With HSE06, we obtain for hydrogen–vacancy complex (one H in V_O) in low-density amorphous InGaZnO4 with ρ = 5.24 g/cm³ (Fermi energy set to the CBM, with respect to ½O2 and ½H2) (remark: a learned potential made the glass; not checked against measurements; some of its traps are shallow in r2SCAN, and may ionise in a larger cell) a standard deviation over sites of the formation energy (charge -1) of 0.51 eV.
With binary-encounter-Bethe (BEB) theory on Hartree-Fock orbitals with an ωB97M-V threshold, we obtain for gaseous SnMe(NMe2)2 (name: bis(dimethylamido)(methyl)tin) (remark: not checked against measurements; its ionization threshold is unsure) a peak total electron-impact ionization cross section of 22.6 Å² and an electron energy at the peak of the ionization cross section of 72 eV.
Calculations on the reaction Ti(NH2)F* → TiF* + NH2* on N/Ti-terminated TiN(100) with r2SCAN+rVV10//rev-vdW-DF2 (remark: this method puts whole depositions too far uphill) yield a reaction energy (each species adsorbed separately) of 2.06 eV.
Calculations on one B atom filling a single Al vacancy 4.9 Å beneath the Al/Sc-terminated (111) facet of Al3Sc with rev-vdW-DF2 (remark: this method missed its lab check on pure metals) yield a substitution energy (B taken from gaseous BH3 minus 3/2 H2, Al returned to solid Al) of 0.97 eV.
With harmonic transition-state theory on optB88-vdW//rev-vdW-DF2, we obtain for the reaction Ti(N(CH3)2)* + H* → Ti* + HN(CH3)2* on Si/Ti-terminated C54-TiSi2(131) (axes a < b < c) (remark: the same calculation in rev-vdW-DF2 missed its lab check on barriers) a log10 of the forward rate constant in s⁻¹ (200 °C, per site at unit coverages) of -1.3, a log10 of the forward rate constant in s⁻¹ (300 °C, per site at unit coverages) of 1.2, a log10 of the forward rate constant in s⁻¹ (400 °C, per site at unit coverages) of 2.9 and a log10 of the backward rate constant in s⁻¹ (300 °C, per site at unit coverages) of 6.0.
With optB88-vdW//rev-vdW-DF2, we obtain for the reaction CH3C(N)NC(CH2)CH2* → CH2C(CH2)N* + CH3CN* on Cu(111) (remark: the same calculation in rev-vdW-DF2 missed its lab check) an activation barrier from the adsorbed reactant of 1.26 eV.
With ωB97M(2) with measured sublimation enthalpies and rev-vdW-DF2's formation energy of the solid, we obtain for the reaction Nb(N(CH3)2)5(g) + 2 SiHCl3(g) → NbSi2(s) + 5 CH3NCH2(g) + 1/2 H2(g) + 6 HCl(g) (remark: the same calculation in ωB97M-V missed its lab check) a reaction enthalpy at 298 K of 8.32 eV.
Calculations on the inversion boundary (IDB* model) with (11-20) boundary plane in indium nitride [P63mc] with LDA on r2SCAN geometries (remark: not checked against measurements) yield a fault energy of 264 mJ/m².
With detailed balance with unit sticking on RPBE//rev-vdW-DF2, we obtain for SiHBr3 adsorbed on the (110) facet of tetragonal-phase MoSi2 terminated by molybdenum and silicon (remark: the same calculation in rev-vdW-DF2 missed its lab check on binding energies) a log10 of the desorption rate constant in s⁻¹ (200 °C) of 7.8, a log10 of the desorption rate constant in s⁻¹ (300 °C) of 9.4 and a log10 of the desorption rate constant in s⁻¹ (400 °C) of 10.4.
With harmonic transition-state theory on r2SCAN+rVV10//rev-vdW-DF2, we obtain for the dissociation of SiCl3N(C(CH3)(NCH(CH3)2))(CH(CH3)2)* into iPr-amd* and SiCl3* on Si-terminated CoSi2(111) (iPr-amd: N,N'-diisopropylacetamidinate) (remark: the same calculation in rev-vdW-DF2 missed its lab check on barriers; a lower path, on which other bonds change too, may exist) a log10 of the backward rate constant in s⁻¹ (300 °C, per site at unit coverages) of -25.7 and a log10 of the reaction probability per collision from the gas (300 °C) of -24.8.
Calculations on a Cl atom (bonded to Mo, and to Hf of the surface; accepting an H bond from O) of intact adsorbed MoOCl4 on amorphous HfO2 surface at a coverage of 6.7 OH per nm² (adsorption density 0.84 nm⁻²) with r2SCAN on r2SCAN+rVV10 geometries (remark: one small patch, and a learned potential made the glass; at best metastable, as a reacted form is lower; a bond of the surface opens) yield a Bader charge of Cl (ground state) of -0.63 e, a Bader charge of Cl (with the core hole, counting its charge) of 0.02 e and an adsorbate's gain of Bader electrons with the core hole (which overstates the charge transfer) of 0.16.
Calculations on the band of the Hf-O stretch of O bonded to two Al and Hf (mixed with the skeletal bend at Al bonded to six O; Al-O stretch of O bonded to two Al and Hf; one mode per cell) at the reacting site after the step O-H* + HfI4 → O-HfI3* + HI on hydroxylated (0001) surface of α-Al2O3 at a bridging OH coverage of 15.3 nm⁻² (simulation cell of 1.4 nm²) with PBEsol (remark: not checked against measurements; the product may have lower forms) yield an infrared intensity (per cell, field normal to the surface) of 100 km/mol.
Calculations on the gas-phase reaction MnCp(CO)2(NCMe) → MnCp(CO)2 + MeCN (NCMe: acetonitrile) with a collision-limit estimate on ωB97M-V//PBE0-D3(BJ) (remark: not checked against measurements; unsure, as CCSD(T) disagrees; a ground state's spin is unsure) yield a log10 of an upper bound on the high-pressure rate constant in s⁻¹ (200 °C) of 7.9, a log10 of an upper bound on the high-pressure rate constant in s⁻¹ (300 °C) of 9.8 and a log10 of an upper bound on the high-pressure rate constant in s⁻¹ (400 °C) of 11.2.
Calculations on the arsenic interstitial (As_i) in α-silicon nitride with DD-RSH-CAM (remark: a lower state may be missing; this method missed its lab check) yield a transition level above valence band (+3/+2) of 1.21 eV, a transition level below conduction band (+3/+2) of 6.04 eV, a transition level above valence band (+2/+1) of 2.64 eV, a transition level below conduction band (+2/+1) of 4.61 eV, a transition level above valence band (+1/0) of 3.32 eV and a transition level below conduction band (+1/0) of 3.94 eV.
With HSE06, we obtain for Rh on Mo's site in free-standing monolayer 2H-MoS2 (remark: a hybrid suits the metal reservoir poorly; a lower bound, as the guest's own compounds aren't counted; not checked against measurements) a formation energy when neutral (Mo-rich, with Rh from fcc Rh) of 4.01 eV and a formation energy when neutral (S-rich, with Rh from fcc Rh) of 1.09 eV.
Calculations on the gas-phase dissociative electron attachment e⁻ + SO2Br → SOBr⁻ + O with r2SCAN-D4//ωB97X-D3(BJ) (remark: not checked against measurements; a ground state's spin is unsure) yield a thermochemical threshold energy at 0 K of 1.96 eV.
With ωB97M-V//ωB97X-D3(BJ), we obtain for the gas-phase formation of SiH2ICH2CH3 and Zn(C2H5)I from SiH2I2 and Zn(C2H5)2 via ligand exchange (remark: not checked against measurements) a reaction enthalpy at 298 K of -119.9 kJ/mol, a Gibbs energy of reaction at 100 °C and 1 bar of -120.3 kJ/mol, a Gibbs energy of reaction at 200 °C and 1 bar of -120.6 kJ/mol, a Gibbs energy of reaction at 300 °C and 1 bar of -120.8 kJ/mol and a Gibbs energy of reaction at 400 °C and 1 bar of -121.1 kJ/mol.
Calculations on the reactant complex of the gas-phase ligand exchange ScCp2Cl + BH3 → ScHCp2 + BH2Cl (singlet) with r2SCAN-D4//ωB97X-D3(BJ) (remark: not checked against measurements) yield an enthalpy at 298 K relative to the separated reactants of -77.7 kJ/mol.
With PBE0-D3(BJ)//ωB97X-D3(BJ), we obtain for the gas-phase dissociation BMe2(OSiH3) → BMe2 + SiH3O (remark: not checked against measurements) a bond dissociation energy at 0 K of 6.20 eV.
Calculations on gas-phase HfCl(NH2)⁺ production via e⁻ + HfCl(NH2)2 → HfCl(NH2)⁺ + NH2 + 2e⁻ with B2GP-PLYP-D3(BJ)//ωB97X-D3(BJ) (remark: not checked against measurements) yield a thermochemical threshold energy at 0 K of 11.30 eV.
With ωB97M-V with measured sublimation enthalpies, we obtain for the reaction Rh(EtCp)(chd)(g) + 69/2 H2O2(g) → Rh(s) + 13 CO2(g) + 43 H2O(g) (chd: 1,3-cyclohexadiene) (remark: this method missed its lab check) a reaction enthalpy at 298 K of -112.93 eV.
With r2SCAN+rVV10, we obtain for wurtzite GaN with Ca on 16.7% of the cation sites and Ge on 16.7% of the cation sites (stress-free, one quasi-random Ga32Ca8Ge8N48 cell, uniform polarization reversal through the layered hexagonal structure) (remark: not checked against measurements) a switching barrier of 392.3 meV per formula unit, an energy of the reversed state relative to the start, with the dopants left in place of -1.9 meV per formula unit and a spontaneous polarization (half the charge switched along c) of 125.4 μC/cm².
With r2SCAN, we obtain for zirconium at the tungsten position (Zr_W) in tungsten(VI) oxide [P21/c] (remark: this charge state isn't settled) a Bader charge of the Zr atom (defect charge +2) of 2.69 e, a Bader charge of the Zr atom (defect charge +1) of 2.69 e and a Bader charge of the Zr atom (defect charge -2) of 2.72 e.
Calculations on one H2O molecule in ordinary-density a-SiO2 constructed with a bond-switching algorithm (at rest in the lowest-energy site of one cell, centered 2.93 Å from the nearest atom of the pristine glass, shortest contact H–O 2.04 Å) with r2SCAN+rVV10 (remark: the glass is a bond-switching model) yield a Bader charge of the molecule of 0.00 e, a longest bond length in the molecule of 0.970 Å, a largest displacement of an atom of the glass of 0.10 Å and a strain energy of the glass of 0.06 eV.